First-principles data

## A15 trivanadium silicide, Mo dopant on a Si site (Mo_Si), 1/8 substitution
rSCAN results
remark: doubtful: it includes the strain energy of another functional's geometry
substitutional energy: 1.68 eV

## beta-gallium(II) sulfide, Ta dopant on a Ga site (TaGa), 1/16 substitution
DFT-LDA results
net spin magnetic moment per cell: 0.000 μB
max. atomic spin moment ms: 0.000 μB

## TaPd9Ga2 (P4/mmm), neutral Pd-on-Ga antisite, 48-atom cell
r2SCAN meta-GGA results
electronic DOS in a window of about ±0.4 eV centered on the Fermi energy: 0.537 states/eV per atom

## ordered Ga0.2Al0.8P0.4As0.6 (100) surface (Imm2), t_film = 5.9 Å
HSE06 hybrid DFT results
electron affinity: 4.87 eV

## SnSi3Ge4 (Pm), neutral Sn vacancy (site 2 of 2), 32-atom cell
r2SCAN meta-GGA results
average outward relaxation of the first-neighbor shell around the defect: -0.264 Å
maximum host-atom displacement: 0.525 Å

## Ca1 F6 Mn1 (100) surface (C2/m), t_film = 7.8 Å
r2SCAN meta-GGA results
surface energy: 0.32 J/m^2

## ordered In0.25Ga0.75Te0.25Se0.75 (Cm), ultrathin sheet, 2-layer slab
HSE06+D3 results
avg. NN distance rNN: 2.516 Å
height difference Δz between the highest and lowest atoms: 13.79 Å
mean interlayer spacing ⟨d⟩: 8.549 Å

## HfNb2C3 (P-3m1), (10-10) surface, 11.0 Å film
r2SCAN meta-GGA results
electronic DOS in a window of about ±0.2 eV centered on the Fermi energy: 0.255 states/eV per atom

## 1T-silicon ditelluride, Ir dopant on a Si site (IrSi), 1/9 substitution
rev-vdW-DF2 results
remark: doubtful: two programs disagree under rev-vdW-DF2
substitutional energy: -1.36 eV

## Mg2VO4 (Fd-3m)
optPBE-vdW results
electronic DOS in a window of about ±0.4 eV centered on the Fermi energy: 0.370 states/eV per atom
spin polarization near the Fermi level: 99.91 %
max. atomic spin moment ms: 0.954 μB

## Ba2Mn2Al5In (I4/mmm)
DFT (PBEsol) results
bulk modulus B: 71 GPa

## NpRh2Ge2 (I4/mmm)
optB86b-vdW results
electronic DOS in a window of about ±0.4 eV centered on the Fermi energy: 1.584 states/eV per atom
spin polarization near the Fermi level: 68.08 %
max. atomic spin moment ms: 3.800 μB